{"compound": "Re solute atom at the Σ3 (111) symmetric tilt grain boundary about [1-10] in fcc Cu", "system": "one impurity atom per 0.66 nm²", "method": "r²SCAN", "remark": "this method missed its lab check", "min E_seg vs. substitutional solute in bulk Cu (E_seg < 0: segregation favored) [eV]": 0.00}